DFT results

compound, system, method, remark, result
gaseous Mo(CO), name: carbonylmolybdenum, ωB97M-V//ωB97X-D3(BJ), a ground state's spin is unsure; spin-contaminated, contribution of molybdenum 5s atomic orbitals to the molecular orbital holding the excess electron in the relaxed anion 80 %; contribution of molybdenum 4d atomic orbitals to the molecular orbital holding the excess electron in the relaxed anion 4 %; proportion of the additional electron's orbital in the relaxed negative ion not described by the free atoms' occupied shells 13 %; r_rms of the extra electron's orbital in the relaxed anion 2.7 Å
gaseous Mo(NtBu), name: (tert-butylimido)molybdenum, ωB97M-V//ωB97X-D3(BJ), -, contribution of molybdenum 5s atomic orbitals to the molecular orbital holding the excess electron in the relaxed anion 84 %; contribution of molybdenum 4d atomic orbitals to the molecular orbital holding the excess electron in the relaxed anion 10 %; proportion of the additional electron's orbital in the relaxed negative ion not described by the free atoms' occupied shells 5 %; r_rms of the extra electron's orbital in the relaxed anion 2.5 Å
gaseous MoOS, name: oxosulfidomolybdenum, ωB97M-V//ωB97X-D3(BJ), -, contribution of molybdenum 5s atomic orbitals to the molecular orbital holding the excess electron in the relaxed anion 42 %; contribution of molybdenum 4d atomic orbitals to the molecular orbital holding the excess electron in the relaxed anion 31 %; contribution of oxygen 2p atomic orbitals to the molecular orbital holding the excess electron in the relaxed anion 11 %; contribution of sulfur 3p atomic orbitals to the molecular orbital holding the excess electron in the relaxed anion 5 %; proportion of the additional electron's orbital in the relaxed negative ion not described by the free atoms' occupied shells 12 %; r_rms of the extra electron's orbital in the relaxed anion 1.8 Å